Simulation summary

DFT (PBE) run on Al4P3As (space group R3m), (11-20) surface, 5.9 Å film finished: E_vac − E_VBM = 5.49 eV
PBE0@PBE run on CsCl, (110) slab, about 8 Å thick, with Rb for the outermost Cs finished: E_vac − E_VBM = 7.02 eV
HSE06 hybrid DFT run on TiS3, 2D sheet finished: E_vac − E_VBM = 5.77 eV
optB88-vdW run on SnPtSe4 (space group C2/m, monoclinic), 2D sheet, 2 layers finished: E_vac − E_VBM = 5.72 eV